{"compound": "AcCuOS", "space_group": "P4/nmm, no. 129", "method": "r2SCAN", "11 component of the elastic stiffness tensor in Voigt notation [GPa]": 161, "12 component of the elastic stiffness tensor in Voigt notation [GPa]": 49.6, "13 component of the elastic stiffness tensor in Voigt notation [GPa]": 60.5, "33 component of the elastic stiffness tensor in Voigt notation [GPa]": 109, "44 component of the elastic stiffness tensor in Voigt notation [GPa]": 37.8, "66 component of the elastic stiffness tensor in Voigt notation [GPa]": 41.1}
{"compound": "C5H13N3O5", "space_group": "P2_1, no. 4", "method": "r²SCAN+rVV10", "11 component of the elastic stiffness tensor in Voigt notation [GPa]": 30.6, "12 component of the elastic stiffness tensor in Voigt notation [GPa]": 15.8, "13 component of the elastic stiffness tensor in Voigt notation [GPa]": 11.0, "22 component of the elastic stiffness tensor in Voigt notation [GPa]": 32.9, "23 component of the elastic stiffness tensor in Voigt notation [GPa]": 19.9, "33 component of the elastic stiffness tensor in Voigt notation [GPa]": 36.5}
{"compound": "Pd8CuAl2", "space_group": "C2/m, no. 12", "method": "r2SCAN", "44 component of the elastic stiffness tensor in Voigt notation [GPa]": 64.8, "55 component of the elastic stiffness tensor in Voigt notation [GPa]": 28.6, "66 component of the elastic stiffness tensor in Voigt notation [GPa]": 74.1, "15 component of the elastic stiffness tensor in Voigt notation [GPa]": -22.7, "25 component of the elastic stiffness tensor in Voigt notation [GPa]": 12.1, "35 component of the elastic stiffness tensor in Voigt notation [GPa]": 13.4}
{"compound": "AlAsSe4", "space_group": "C2/c, no. 15", "method": "r²SCAN+rVV10", "11 component of the elastic stiffness tensor in Voigt notation [GPa]": 23.2, "12 component of the elastic stiffness tensor in Voigt notation [GPa]": 4.8, "13 component of the elastic stiffness tensor in Voigt notation [GPa]": 4.2, "22 component of the elastic stiffness tensor in Voigt notation [GPa]": 79.7, "23 component of the elastic stiffness tensor in Voigt notation [GPa]": 1.8, "33 component of the elastic stiffness tensor in Voigt notation [GPa]": 20.0}